Simulation summary

Q: What does ωB97M-V/SMD//B3LYP-D4 give for the aqueous H₂O₂ etch step on an oxidized Ta nitride surface (cluster TaO(OH)₂-NHTaO(OH)₂, Ta-N bond broken, O-O bond kept) (pathway with the entering group first bound to the metal, at 1 M etchant with 3 more explicit waters) (remark: this method missed its lab check; includes the metal's uptake of water; the metal may hold too few waters; forms with a further bridge, which can be much lower, were left out)?
A: The reactant complex (RC) electronic energy relative to infinitely separated reactants is -158.0 kJ mol⁻¹, the ΔE_elec of TS1 (Ta-O formation) vs. separated reactants is -155.5 kJ mol⁻¹, the electronic energy of INT1 (scissile bond intact, new group other than water bound to the metal) relative to the isolated reactants is -168.9 kJ mol⁻¹, the TS2 electronic energy (2 × H transfer, vs. free reactants) is -152.0 kJ mol⁻¹, the electronic energy of the second intermediate (bond intact, new non-water ligand on the metal) relative to separated reactants is -167.8 kJ mol⁻¹ and the product complex (PC) electronic energy relative to infinitely separated reactants is -200.2 kJ mol⁻¹.

Q: What does PBE0-D3(BJ) give for the gas-phase reaction [CaH2]2 → 2 CaH2 (remark: not checked against measurements)?
A: The dissociation enthalpy at 298 K is 227.7 kJ mol⁻¹ and the reaction entropy at 298 K and 1 bar is 158 J/(mol K).

Q: What does HSE06 + transition-state theory with r2SCAN prefactors give for H interstitial in amorphous In-Ga-Zn-O (In:Ga:Zn = 5:1:3) (mean value over samples) (remark: a learned potential made the glass; the activation energy is too high, to judge by measurements)?
A: The base-10 logarithm of the defect diffusivity in cm²/s at 100 °C in the +1 charge state is -19.8, the base-10 logarithm of the defect diffusivity in cm²/s at 200 °C in the +1 charge state is -15.8, the base-10 logarithm of the defect diffusivity in cm²/s at 300 °C in the +1 charge state is -13.3 and the base-10 logarithm of the defect diffusivity in cm²/s at 400 °C in the +1 charge state is -11.5.

Q: What does PBEsol on HSE06 geometries give for a pair made of a substitutional Al dopant and interstitial O (Al_Si–Oᵢ) in Si-I (charge 0, spin 1/2, about Cs symmetry, nucleus: Si with 4 Si at 2.31 to 2.36 Å, 2.31 Å from the atom with the most spin) (remark: this charge is never the stable one; probably depends on the cell's size; sensitive to the k-mesh; rough, as it's sensitive to the k-mesh; the isotropic part lacks core polarization)?
A: The ²⁹Si Fermi contact term is -2.77 MHz and the anisotropic ²⁹Si hyperfine constant b (A∥ = a + 2b) is -2.79 MHz.

Task: estimate the harmonic transition-state theory on RPBE//rev-vdW-DF2 result for the decomposition SiHCl₃* → SiCl₃* + H* over Si-terminated PtSi(011), indexed with b < a < c (remark: the reactant is unbound in this method, so this means little).
Answer: decadic logarithm of the forward rate coefficient in s⁻¹ at 200 °C 9.1, decadic logarithm of the forward rate coefficient in s⁻¹ at 300 °C 9.6 and decadic logarithm of the forward rate coefficient in s⁻¹ at 400 °C 10.0

Task: estimate the r2SCAN+rVV10//rev-vdW-DF2 result for adsorbed H₂O on a ruthenium (0001) surface already covered with 1.3 ethylbenzene molecules per square nanometer (1.59 nm² cell, PhEt: ethylbenzene) (remark: the same calculation in rev-vdW-DF2 missed its lab check on clean surfaces; the clean surface's cell may differ in width).
Answer: change in adsorption energy relative to the clean surface (positive = weaker binding) 0.08 eV

Q: What does r2SCAN give for an O atom (bonded to 1 In, 1 Ga and 1 Zn; 3.07 Å from the defect) at an O vacancy holding one H (charge -1; as H on metal; the missing O was bonded to 1 In and 3 Zn; nearest metals In at 1.4 Å, Zn at 2.2 Å, Zn at 2.4 Å, Zn at 3.0 Å and In at 3.2 Å) in amorphous InGaZnO4 (remark: not checked against measurements; a learned potential made the glass; metals trap two of the electrons, and in HSE06 such forms are almost never as stable as charge +1; includes a lasting rearrangement of the glass; without the cell's charged background, about 0.2 eV higher per unit of positive charge; with the core hole its sign may differ)?
A: The initial-state O 1s binding energy relative to the average for oxygen in the defect-free film is -0.28 eV and the initial-state chemical shift of the O 1s XPS binding energy from the same atom's defect-free value is 0.05 eV.

Q: What does rev-vdW-DF2//r2SCAN+rVV10 give for the reaction SiH3* → SiH2* + H* (decomposition of an adsorbed fragment; the group's H moves to a surface Si atom that is three or more bonds from its site, and its Si atom bonds to a surface Si atom that is two bonds from its site) at the two atoms of one dimer (Ge-SiH3 and Ge-H) on clean Si(001)-(2×1) apart from the reaction site (2.36 nm² slab cell) (remark: not checked against measurements; a bare dimer is flat rather than buckled in some state)?
A: The reaction energy (ΔE_rxn) is -0.39 eV and the ΔEr to the product at the lowest-energy site found is -0.82 eV.

Task: estimate the r2SCAN+rVV10 result for a freestanding (101)-oriented tetragonal HfO₂ (P42/nmc) thin film with a thickness of 5 cation layers (indexed with a = 3.6 Å, b = 3.6 Å, c = 5.2 Å, O adatoms in a peroxo configuration, 4 per 45 Å² cell on each face) (remark: not checked against measurements; the film left that phase as it relaxed, and what it became depends on the search).
Answer: average bond length of 3-fold coordinated O at the surface with the lower vacuum level 2.09 Å, Bader charge averaged over O sites bound to 3 cations on the face of lower vacuum level -1.29 e, average bond length of 4-fold coordinated O at the surface with the lower vacuum level 2.17 Å, Bader charge averaged over O sites bound to 4 cations on the face of lower vacuum level -1.34 e, mean bond length of peroxide O bound to 2 cations (at the face with the lower vacuum level) 2.19 Å and mean Bader charge of peroxide O bound to 2 cations (at the face with the lower vacuum level) -0.65 e

Task: estimate the scalar-relativistic r2SCAN result for a pair of neutral Rb and Te atoms in vacuum (lowest state found, V(r)/(Z_1Z_2e²/4πε_0r)) (remark: not checked against measurements).
Answer: φ(r = 2.2 Å) 0.000161, φ(r = 2.4 Å) -1.06e-05 and φ(r = 2.6 Å) -0.000118

Task: estimate the HSE06 result for Fe interstitial within a freestanding 2H-WS₂ monolayer (remark: the same atoms are lower as another defect; may be a broken-symmetry spin state; such sites, shapes and spins missed their lab check).
Answer: total spin magnetization for charge state 0 0.0 μ_B

Task: estimate the ωB97M(2) with measured sublimation enthalpies and rev-vdW-DF2's formation energy of the solid result for the reaction 2 Ni(PF3)4(g) + SiHCl3(g) + H2(g) → Ni2Si(s) + 8 PF3(g) + 3 HCl(g) (remark: the same calculation in ωB97M-V missed its lab check).
Answer: reaction enthalpy at 298 K 8.05 eV

Task: estimate the r2SCAN+rVV10 result for a 3-atom Sn cluster on bare TiN(100) (lowest flat-lying form).
Answer: shortest Sn-Sn distance in the cluster 2.89 Å, d_min to surface N 2.36 Å, net atomic charge summed over the cluster, Bader method -0.37 e, ms of the cluster (Hirshfeld, net) 0.0 μ_B and binding energy of the cluster to the surface, relative to the free cluster in the same frozen geometry (positive if bound) 4.09 eV

Q: What does r2SCAN give for a Ga atom (bonded to 4 O; 3.69 Å from the defect) at an O vacancy holding one H (charge +1; as H on metal; the missing O was bonded to 1 In, 1 Ga and 1 Zn; nearest metals Ga at 1.7 Å, Zn at 1.9 Å, In at 2.9 Å, Zn at 3.5 Å and Ga at 3.5 Å) in In-Ga-Zn oxide (amorphous, 1:2:1 metal atomic ratio) (remark: such values missed their lab check; a learned potential made the glass; includes a lasting rearrangement of the glass)?
A: The ⁷¹Ga quadrupolar coupling constant C_Q is 22.0 MHz and the EFG asymmetry parameter η is 0.35.

Q: What does HSE06 on r2SCAN geometries give for silicon-doped R3m InGaZnO₄ with a dopant concentration of 1.4×10²¹ cm⁻³ (11.1% of the indium sites) (crystalline, separate Ga and Zn layers, periodic dopants (q = 0), undoped r2SCAN cell, w/o SOC) (remark: not checked against measurements)?
A: The free-electron-to-donor ratio n/ND is 1 and the calculated undoped host band gap is 2.995 eV.

Q: What does LAK on r2SCAN geometries give for an O atom (neighbours Zn at 1.87 Å (which has 4 O), In at 2.12 Å (5 O), In at 2.15 Å (6 O), Zn at 2.23 Å (5 O); 2.39 Å from the defect) at interstitial H (charge 0; as H on metal; nearest metals Zn at 1.8 Å, Ga at 2.7 Å, Zn at 2.9 Å, In at 2.9 Å and In at 3.2 Å) in In-Ga-Zn oxide (amorphous, 1:1:2 metal atomic ratio) (remark: a learned potential made the glass; the structure isn't a minimum in HSE06; this form is never the stable one in HSE06)?
A: The ¹⁷O a_iso is -50.7 MHz, the ¹⁷O hyperfine tensor eigenvalue closest to zero is -37.6 MHz, the oxygen-17 principal hyperfine parameter A of intermediate magnitude is -37.8 MHz and the principal value of A(¹⁷O) with the largest magnitude is -76.6 MHz.

Q: What does HSE06 on r2SCAN+rVV10 geometries give for vacancy-compensated Er-doped Pca2₁ Hf₀.₅Zr₀.₅O₂, Er on 6.25% of cation sites and vacancies on 1.56% of O sites ((111) film, 0% epitaxial strain, one Hf₁₅Zr₁₅Er₂O₆₃ SQS supercell) (remark: not checked against measurements; 4f levels left out)?
A: The calculated bandgap energy (counting any defect levels) is 4.9 eV.

Q: What does HSE06 on r2SCAN+rVV10 geometries give for (Zn, Si) co-doped layered hexagonal AlN with 8.33% Zn and 8.33% Si on the cation sites, layers held flat (in-plane lattice fixed to that of wurtzite (0001) at +2% biaxial strain, one Al₄₀Zn₄Si₄N₄₈ special quasirandom structure) (remark: this method missed its lab check)?
A: The calculated bandgap energy (counting any defect levels) is 4.4 eV.

Task: estimate the RPBE//rev-vdW-DF2 result for H overlayer of adatoms on Si-terminated TaSi₂(101̄2) (simulation cell of 1.53 nm² in the surface plane) (remark: not checked against measurements; the surface itself rearranges).
Answer: adsorbate formation energy averaged over the layer, 15.7 nm⁻², with the chemical potential set by H₂(g) -0.06 eV, adsorbate formation energy averaged over the layer, 17.7 nm⁻², with the chemical potential set by H₂(g) -0.03 eV and adsorbate formation energy averaged over the layer, 21.6 nm⁻², with the chemical potential set by H₂(g) 0.03 eV

Task: estimate the HSE06 ΔSCF on r2SCAN geometries result for a Ga atom (with a share of the trapped electrons; neighbours O at 1.85 and 1.86 Å; nearest metal In at 2.90 Å; 2.86 Å from the defect) at an O vacancy holding one H (charge -1; as H on metal; the missing O was bonded to 3 In; nearest metals In at 2.1 Å, In at 2.2 Å, In at 2.4 Å, Ga at 2.9 Å and In at 3.5 Å) in In-Ga-Zn oxide (amorphous, 10:1:1 metal atomic ratio) (remark: not checked against measurements; a learned potential made the glass; it may ionize in a larger cell; metals trap two of the electrons, and in HSE06 such forms are almost never as stable as charge +1; includes a lasting rearrangement of the glass; without the cell's charged background, about 0.2 eV higher per unit of positive charge).
Answer: Ga 2p BE shift vs. mean Ga BE of the defect-free film -0.45 eV

Task: estimate the rev-vdW-DF2 result for cyclo[C(CH₂CH₃)(O)CHCHCHCH]* → CH₃CH₂C(O)CHCHCHCH* on Ir(111).
Answer: TS bond distance of the cleaving C–C bond 2.19 Å, ν‡ (magnitude of the imaginary frequency, fixed slab) 409 1/cm, transition-state net Bader charge of the adsorbate -0.43 e and ΔE_ZPE‡ for the forward reaction -0.08 eV

Task: estimate the a mean-field microkinetic model on RPBE//rev-vdW-DF2 (worse than guessing on published processes) result for thermal ALD of RuSi on Ru/Si-terminated CsCl-type RuSi(110) from Ru(chd)(CO)3, then SiH3Cl (doses: 10 Pa for 2 s then 100 Pa for 10 s, with 5 s purges, chd: 1,3-cyclohexadiene) (remark: this model missed its lab check; growth from the precursor alone may be false; the model has no sink for the precursor's carbon, so any that stays limits growth; some by-products' volatility is assumed; saturation is unsure, as dense layers rebuild the surface; no growth of RuSi; that may be false, as this functional puts deposition too far uphill).
Answer: net Ru growth per cycle at 100 °C 0.00 atoms/nm², net Si growth per cycle at 100 °C 0.00 atoms/nm², net Ru growth per cycle at 200 °C 0.00 atoms/nm², net Si growth per cycle at 200 °C 0.00 atoms/nm², net Ru growth per cycle at 300 °C 0.00 atoms/nm² and net Si growth per cycle at 300 °C 0.00 atoms/nm²

Task: estimate the transition-state theory on optB88-vdW//r2SCAN+rVV10 result for MoO2Cl2 adsorbed on a full inhibitor layer of 3-hexyne (bound by hexyne + H* → C6H11*; 2.7 per nm²), less one molecule per cell, on amorphous MoO₃ with 4.1 OH/nm² (model of the native oxide on Mo) (1.46 nm² surface unit cell, gas-phase pressure of 10 Pa) (remark: not checked against measurements; one patch of a glass that a learned potential made; with estimated vibrations).
Answer: lg θeq for molecular adsorption at 400 °C, with no reactions considered -8.4

Q: What does harmonic transition-state theory on optB88-vdW//rev-vdW-DF2 give for MoI₄* + H* → MoI₃* + HI* on Si-terminated Mo₅Si₃(110) (remark: the same calculation in rev-vdW-DF2 missed its lab check on barriers; only an estimate, as no saddle converged)?
A: The log10 of the forward rate constant in s⁻¹ at 200 °C, per site at unit coverages is -3.0, the log10 of the forward rate constant in s⁻¹ at 300 °C, per site at unit coverages is -0.3, the log10 of the forward rate constant in s⁻¹ at 400 °C, per site at unit coverages is 1.7 and the log10 of the reverse reaction rate per site in s⁻¹ at unit coverages and 300 °C is -2.0.

Task: estimate the HSE06 result for V_O in amorphous In-Ga-Zn-O (In:Ga:Zn = 1:3:2 at. ratio) (first shell of O site = 2 In + 1 Ga + 1 Zn, mean, n = 3 sites) (remark: a learned potential made the glass; not checked against measurements).
Answer: minimum one-hop energy barrier for vacancy migration, charge +2 0.65 eV

Task: estimate the BEEF-vdW + harmonic transition-state theory on rescaled rev-vdW-DF2 geometries and vibrations result for hydrogen in-diffusion at Rh(110) (H areal density 1.6 nm⁻², initial state: most stable surface site, final state: most stable subsurface site no deeper than 2.15 Å, no tunneling).
Answer: log₁₀(k/s⁻¹) at 200 °C 5.5, log₁₀(k/s⁻¹) at 300 °C 6.8 and log₁₀(k/s⁻¹) at 400 °C 7.7

Q: What does PBEsol ΔSCF on r2SCAN+rVV10 geometries give for a P atom (bonded to 3 C and Au) of gaseous trimethyl(trimethylphosphine)gold (AuMe3(PMe3)) (molecule in isolation) (remark: its lab check passed, but lacked some of these elements)?
A: The P 2p3/2 XPS binding energy on the vacuum scale with single-line experimental calibration is 136.86 eV and the XPS chemical shift of P 2p3/2 vs. P bonded to 3 H in PH₃(g) is -0.18 eV.

Task: estimate the transition-state theory with Eckart tunneling on PBE0-D3(BJ)//ωB97X-D3(BJ) result for the gas-phase reaction Si(CH3)3(N(CH3)2) + Si(NH2)4 → Si(CH3)3(NH2) + Si(NH2)3(N(CH3)2) (second reactant: a molecular model of an amino group; surface modeled: silicon nitride) (remark: not checked against measurements).
Answer: log10 k_HPL at 100 °C (k in cm³/molecule/s) -32.9, log10 k_HPL at 200 °C (k in cm³/molecule/s) -29.6, log10 k_HPL at 300 °C (k in cm³/molecule/s) -27.4 and log10 k_HPL at 400 °C (k in cm³/molecule/s) -25.9

Task: estimate the ωB97M-V//ωB97X-D3(BJ) result for the gas-phase dissociative ionization e⁻ + GeF4(NMe3) → GeF4 + NMe3⁺ + 2 e⁻ (remark: not checked against measurements).
Answer: thermochemical threshold at 0 K 8.72 eV

Q: What does r2SCAN on r2SCAN+rVV10 geometries give for one NO molecule in hydrogen-containing amorphous carbon (36 at.% H, cell formula C₉₆H₅₄) (remark: not checked against measurements; the glass is a bond-switching model; the search can miss sites where the gas takes an electron or reacts)?
A: The solution energy at the most stable site (relative to the free gas, negative if bound, median of 5 cells) is -0.13 eV.

Task: estimate the rev-vdW-DF2//r2SCAN+rVV10 result for the reaction H* + H* → H2(g) (recombinative desorption) at neighbouring atoms of two dimers in one row (Si-H and Ge-H) on H-covered Si₀.₇₅Ge₀.₂₅(001) 2×1 surface, epitaxially strained by −1.0% to match Si (2.36 nm² slab cell) (remark: not checked against measurements; one random arrangement of the alloy).
Answer: reaction energy including product desorption 1.91 eV, surface reaction energy excluding product desorption 1.82 eV and energy required to desorb the gaseous product 0.09 eV

Q: What does ωB97M-V//ωB97X-D3(BJ) give for the gas-phase dissociative ionization e⁻ + AlH(NEtMe) → AlH + NEtMe⁺ (rearranged) + 2 e⁻ (remark: not checked against measurements)?
A: The thermochemical threshold at 0 K is 7.45 eV.